## m-ZrO2, nearest-neighbor Ti_Zr–F_i pair, charge -2, spin 1/2, about C1 symmetry, nucleus: Zr with 7 O at 2.03 to 2.33 Å, 3.74 Å from the atom with the most spin
r²SCAN on HSE06 geometries results
remark: hardly checked against measurements for such a metal; the isotropic part is numerically unsure by about 3 MHz; the isotropic part lacks core polarization; in a test radical the isotropic part was over 25% off the all-electron value
isotropic ⁹¹Zr hyperfine coupling a: -4.76 MHz